Formula  Symmetry  System  Theory  Remark  Result
HfZrO4  P-1  interstitial F, an ordered alloy  DD-RSH-CAM  a lower state may be missing; the guest may have taken a host atom's site; this method missed its lab check  highest stable charge 1 e
2H-tungsten diselenide  P6_3/mmc, No. 194  Ti incorporated on the W sublattice  DD-RSH-CAM  a lower state may be missing; this method missed its lab check  highest stable charge 0.00 e
hexagonal gallium nitride  -  K incorporated on the Ga sublattice  r²SCAN with HSE06 band edges  -  highest stable charge 1 e; lowest stable charge -2 e
Aurivillius-phase strontium bismuth tantalate  Cmc2_1, No. 36  Nb incorporated on the Bi sublattice  r²SCAN with HSE06 band edges  a further charge may be stable  highest stable charge 2 e; lowest stable charge 0.00 e
tetragonal barium titanate  P4mm, No. 99  Mg interstitial  DD-RSH-CAM  the perfect host is probably unstable at 0 K; a lower state may be missing; a further charge may be stable; this method missed its lab check  highest stable charge 2 e; lowest stable charge 0.00 e
tellurantimony (antimony telluride)  -  Fe incorporated on the Sb sublattice  HSE06  a further charge may be stable; this method missed its lab check  highest stable charge 0.00 e; lowest stable charge -1 e
wurtzite InN  P63mc  Ge on In's site  HSE06  a further charge may be stable; this method missed its lab check  highest stable charge 1 e; lowest stable charge 0.00 e
gamma-InSe  R3m  Ge on Se's site, on the 3a site with 3 In neighbours at a mean 2.65 Å  r²SCAN+rVV10 with HSE06 band edges  a further charge may be stable  highest stable charge 0.00 e